Crystal; Case; Method; Remark; Result
adsorbate-free RuO2(110); ordered monolayer of the carboxylic acid C9H18O2 (R-COOH → RCOO* + H*, R = octyl, H* on a surface anion), packing density 3.4 molecules/nm², 2 per supercell; optB88-vdW on rev-vdW-DF2 geometries; "this kind of calculation missed its lab check; r2SCAN+rVV10's magnetism here may be an artefact; such changes were mostly too negative; noisy by about 0.05 eV; without spin, though the layer may be magnetic"; WF shift vs. uncoated substrate -0.83 eV
pristine (111) facet of Al; ordered monolayer of the phosphonic acid C8H19O3P (R-PO(OH)2 → RPO3H* + ½ H2, R = octyl), packing density 3.63 molecules/nm², 1 per supercell; rev-vdW-DF2; "this kind of calculation missed its lab check; such changes were mostly too negative; a thicker slab binds a little more weakly"; WF shift vs. uncoated substrate -1.71 eV
pristine (0001) facet of Ti; ordered monolayer of the phosphonic acid C18H39O3P (R-PO(OH)2 → RPO3H* + ½ H2, R = octadecyl), packing density 4.49 molecules/nm², 1 per supercell; BEEF-vdW on rev-vdW-DF2 geometries; "this kind of calculation missed its lab check; r2SCAN+rVV10's magnetism here may be an artefact; such changes were mostly too negative; without spin, though the layer may be magnetic"; WF shift vs. uncoated substrate -1.99 eV
adsorbate-free NiAl(110); ordered monolayer of the sulfonic acid C8H18O3S (R-SO3H → RSO3* + ½ H2, R = octyl), packing density 3.46 molecules/nm², 2 per supercell; rev-vdW-DF2; "this kind of calculation missed its lab check; such changes were mostly too negative"; WF shift vs. uncoated substrate -0.76 eV
bare Rh(111); ordered monolayer of the carboxylic acid C7H5F9O2 (R-COOH → RCOO* + ½ H2, R = 1H,1H,2H,2H-perfluorohexyl), 2.3 molecules per nm², 1 per cell; optB88-vdW on rev-vdW-DF2 geometries; "this kind of calculation missed its lab check; such changes were mostly too negative; noisy by about 0.05 eV"; WF shift vs. uncoated substrate -0.71 eV
bare rutile TiO2(110); ordered monolayer of the thiol C12H10S (R-SH → RS* + H*, R = biphenyl-4-yl, H* on a surface anion), 5.23 molecules per nm², 2 per cell; r2SCAN+rVV10 on rev-vdW-DF2 geometries; "this kind of calculation missed its lab check; sensitive to the slab's thickness; such changes were mostly too negative; not every molecule is bonded to the surface; protons moved, so the layer isn't quite the equation's product; may be far off, as the layer closes the slab's gap"; ΔWF upon coating (vacuum-level offset, band bending not included) -0.71 eV
adsorbate-free GaN(10-10); ordered monolayer of the sulfonic acid C12H26O3S (R-SO3H → RSO3* + H*, R = dodecyl, H* on a surface anion), packing density 3.04 molecules/nm², 1 per supercell; optB88-vdW on rev-vdW-DF2 geometries; "this kind of calculation missed its lab check; such changes were mostly too negative"; ΔWF upon coating (vacuum-level offset, band bending not included) -0.39 eV
bare tetragonal SrTiO3(001), SrO-ended; ordered monolayer of the phosphonic acid C12H27O3P (R-PO(OH)2 → RPO3H* + H*, R = dodecyl, H* on a surface anion), packing density 4.95 molecules/nm², 3 per supercell; r2SCAN+rVV10 on rev-vdW-DF2 geometries; "this kind of calculation missed its lab check; such changes were mostly too negative"; ΔWF upon coating (vacuum-level offset, band bending not included) 1.91 eV
pristine (111) facet of Au; ordered monolayer of the carboxylic acid C8H8O2 (R-COOH → RCOO* + ½ H2, R = benzyl), packing density 3.92 molecules/nm², 2 per supercell; BEEF-vdW on rev-vdW-DF2 geometries; "this kind of calculation missed its lab check; such changes were mostly too negative; without the herringbone reconstruction"; WF shift vs. uncoated substrate -0.40 eV
adsorbate-free AlN(10-10); ordered monolayer of C6H6O (R-OH → RO* + H*, R = phenyl, H* on a surface anion), packing density 4.32 molecules/nm², 2 per supercell; rev-vdW-DF2; "this kind of calculation missed its lab check; such changes were mostly too negative"; ΔWF upon coating (vacuum-level offset, band bending not included) -0.42 eV
clean rutile SnO2(110) slab; ordered monolayer of the carboxylic acid C19H38O2 (R-COOH → RCOO* + H*, R = octadecyl, H* on a surface anion), packing density 4.66 molecules/nm², 2 per supercell; rev-vdW-DF2; "this kind of calculation missed its lab check; sensitive to the slab's thickness; such changes were mostly too negative; not every molecule is bonded to the surface; protons moved, so the layer isn't quite the equation's product"; ΔWF upon coating (vacuum-level offset, band bending not included) -2.09 eV
bare Pt(111); ordered monolayer of the phosphonic acid C11H23O3P (R-PO(OH)2 → RPO3H* + ½ H2, R = undec-10-enyl), 3.75 molecules per nm², 1 per cell; optB88-vdW on rev-vdW-DF2 geometries; "this kind of calculation missed its lab check; such changes were mostly too negative; noisy by about 0.05 eV"; WF shift vs. uncoated substrate -1.58 eV